Calculated properties

| formula | case | theory | remark | Ω_rel at q = 0 [Å^3] | formation energy sensitivity to equibiaxial tensile strain in the (001) plane for the defect with charge 0, ∂E_form/∂ε [meV/%] | strain derivative of the defect formation energy for uniaxial stress along [100] (tensile strain positive), charge state 0, minimum over defect orientations [meV/%] | dE_f/dε for uniaxial stress ∥ [100] (ε > 0 in tension, q = 0, max. over orientations) [meV/%] |
|---|---|---|---|---|---|---|---|
| 4H-silicon carbide | C monovacancy next to a substitutional Ti impurity at the Si site (V_C–Ti_Si), charge-state-specific ground-state geometry | DD-r2SCAN | the spin is unsure; not checked against measurements | 0.6 | 63 | -9 | 94 |